DFT results

Task: estimate the PW91 result for a trigonal Sc2GaN3(10-10) slab (P-3m1) (film thickness 8.2 Å).
Answer: ionization energy 4.32 eV

Q: What does rev-vdW-DF2 give for V_Se^{0} (next to 3 Mo) in trigonal MoWSe2Te2 (P3m1) (24-atom cell, μ_i = μ_i(pure element))?
A: The formation energy is 3.29 eV.